Simulation summary

1. amorphous-phase HfO2, reaction Hf-O + H2S → Hf-SH + H-O of one molecule with one Hf-O bond, at one 2.01 Å bond picked as typical, with the attacked Hf bonded to 5 O, and the leaving O to 3 Hf at angles of 104° and 137° to the bond: r2SCAN on r2SCAN+rVV10 geometries (remark: barely checked against measurements; a learned potential made the glass; other bonds change too; probably about 0.2 eV too low, to judge by coupled cluster on molecules; the search is unsure in glasses with a metal; the attacked bond doesn't fully break) barrier height ΔE‡ relative to the infinitely separated molecule and glass 5.29 eV, activation energy relative to the molecule's lowest-energy state next to the bond 0.16 eV
2. amorphous-phase HfSiO4, reaction Hf-O + CH3OH → Hf-OCH3 + H-O of one molecule with one Hf-O bond, at one 1.87 Å bond picked for a low product, with the attacked Hf bonded to 6 O, and the leaving O to 2 Hf at an angle of 149° to the bond: r2SCAN on r2SCAN+rVV10 geometries (remark: barely checked against measurements; a learned potential made the glass; other bonds change too; probably about 0.2 eV too low, to judge by coupled cluster on molecules; the search is unsure in glasses with a metal; the attacked bond doesn't fully break) barrier height ΔE‡ relative to the infinitely separated molecule and glass 0.33 eV, activation energy relative to the molecule's lowest-energy state next to the bond 0.35 eV
3. amorphous-phase LaAlO3, reaction La-O + H2 → La-H + H-O of one molecule with one La-O bond, at one 2.5 Å bond picked as typical, with the attacked La bonded to 8 O, and the leaving O to 1 Al and 3 La at angles of 92°, 98° and 104° to the bond: r2SCAN on r2SCAN+rVV10 geometries (remark: barely checked against measurements; a learned potential made the glass; other bonds change too; probably about 0.2 eV too low, to judge by coupled cluster on molecules; the search is unsure in glasses with a metal; leaves out any barrier to the bond's final parting; includes a lasting rearrangement of the glass) barrier height ΔE‡ relative to the infinitely separated molecule and glass 1.96 eV
4. α-cristobalite SiO2(101) with 4.9 single silanols per nm², reaction O-La(iPrCp)2* + O3 → O-La(iPrCp)(iPrCpO3)* (oxidant's insertion; following O-H* + La(iPrCp)3 → O-La(iPrCp)2* + iPrCpH; the grafted La is bonded to two O and two OH of the surface), 1.63 nm² cell: HSE06-D3(BJ)//r2SCAN+rVV10 (remark: not checked against measurements; a barrierless path may exist; a higher saddle may lie on the way; its electronic state is in doubt; one determinant describes ozone poorly; the reference surface relaxed to a lower form) ETS relative to separated reactants 0.37 eV